DFT results

Within GGA-PBE, TiHfCN (P4/mmm) is found to have a volume of 11.2 Å³/atom.

Ge₂Si₆TaTi₂Zr (C2) was studied in PET-OMat-S (machine-learned potential) (remark: without LO-TO splitting), where its top optical phonon equals 379 cm-1.

Br₃P (P6₃) was studied in rev-vdW-DF2, where its computed band gap equals 2.82 eV.

Ag₂Mo₂NiO₈ (P1̄) was studied in PBE+U, where its net moment equals 0.15 μB/atom.